First-principles data

Task: estimate the r²SCAN result for cubic MoTc2Ti [#225].
Answer: bulk modulus B 262 GPa